Calculated properties

GeSi₈C (R3m), (112̄0) face, 7.4 Å thick film / optB88-vdW (remark: doubtful: it includes the strain energy of another functional's geometry) / specific surface energy 1.2 J/m2
CoNiCu₂ (R3m), (112̄0) face, 3.7 Å thick film / HISS (remark: doubtful: it includes the strain energy of another functional's geometry) / specific surface energy 1.5 J/m2
CaLaNiCu (Amm2), (010) face, 7.9 Å thick film / HSEsol (remark: doubtful: it includes the strain energy of another functional's geometry) / specific surface energy 1.0 J/m2
SrMgCu₂Zn₂ (P3̄m1), (112̄0) face, 8.6 Å thick film / SevenNet-0 (machine-learned potential) / specific surface energy 0.7 J/m2
In3Al2Sb5 (I-4m2), (100) surface, 4.5 Å film / HSE12s (remark: doubtful: it includes the strain energy of another functional's geometry) / specific surface energy 0.4 J/m2
MoCr8 (I4/mmm), (101) surface, 8.1 Å film / DFT-r2SCAN / specific surface energy 3.7 J/m2
TaNb4Ga3 (I4/mcm), (101) surface, 4.5 Å film / DFT-PBEsol / specific surface energy 2.2 J/m2
Ca₃Pt₂In₃ (P6̄2m), (101̄0) face, 6.4 Å thick film / DFT-r2SCAN / specific surface energy 0.9 J/m2
La₃Pt₂In₃ (P6̄2m), (101̄0) face, 6.7 Å thick film / AM05 (remark: doubtful: it includes the strain energy of another functional's geometry) / specific surface energy 1.3 J/m2
La₃FeAu (C2/m), (010) face, 5.7 Å thick film / DFT-r2SCAN / specific surface energy 0.9 J/m2
ordered Mg₀.₄Cd₀.₆Te (R3m), (112̄0) face, 6.9 Å thick film / PBEsol+D3 (remark: doubtful: it includes the strain energy of another functional's geometry) / specific surface energy 0.5 J/m2
SrRuFeGe₂ (I4̄m2), (100) face, 8.2 Å thick film / DFT-PBEsol / specific surface energy 1.5 J/m2
CeCoC₂ (Cc), (010) face, 10.4 Å thick film / DFT-r2SCAN / specific surface energy 1.4 J/m2
Co₄PdNi (Amm2), (010) face, 3.8 Å thick film / PET-OMat-S (machine-learned potential) / specific surface energy 2.2 J/m2
Au₄In₂SnSb (I4/mmm), (100) face, 14.0 Å thick film / DFT-r2SCAN (remark: doubtful) / specific surface energy 0.5 J/m2
CuGeSiP3 (Cm), (010) surface, 3.7 Å film / DFT-HSE06 (remark: doubtful: it includes the strain energy of another functional's geometry) / specific surface energy 0.7 J/m2